Computed values

Q: What does DFT (r2SCAN) give for BaRuF5 (P21/c)?
A: The G-modulus is 23 GPa and the tensile modulus is 60 GPa.

Q: What does DFT (r2SCAN) give for Li₂CoPt₆Ga₃ (I4/mmm)?
A: The G-modulus is 77 GPa and the tensile modulus is 203 GPa.

Task: estimate the DFT (r2SCAN) result for Nb5O6 (P4/mmm).
Answer: G-modulus 71 GPa and tensile modulus 189 GPa

Q: What does r2SCAN+U give for Cr2ZrO4 (I41/a)?
A: The G-modulus is 85 GPa and the tensile modulus is 223 GPa.

Q: What does r2SCAN+U give for Ga3MoO6 (Cm)?
A: The G-modulus is 67 GPa and the tensile modulus is 178 GPa.

Q: What does DFT (r2SCAN) give for K₂SrTc₂O₅F₂ (P4/nmm)?
A: The G-modulus is 55 GPa and the tensile modulus is 142 GPa.

Task: estimate the DFT (r2SCAN) result for CaFeIrSi₂ (I4̄m2).
Answer: G-modulus 69 GPa and tensile modulus 175 GPa

Task: estimate the DFT (r2SCAN) result for FeGaGe (Fddd).
Answer: G-modulus 57 GPa and tensile modulus 140 GPa

Q: What does DFT (r2SCAN) give for FeGe4As (P3m1)?
A: The G-modulus is 32 GPa and the tensile modulus is 84 GPa.

Task: estimate the DFT (r2SCAN) result for La₄GdO₇ (Cm).
Answer: G-modulus 35 GPa and tensile modulus 95 GPa

Task: estimate the r2SCAN+rVV10 result for Ca₄TeSe₃ (R3̄m).
Answer: G-modulus 34 GPa and tensile modulus 84 GPa

Task: estimate the r2SCAN+U result for CuFeSc₂O₅ (P6̄m2).
Answer: G-modulus 53 GPa and tensile modulus 145 GPa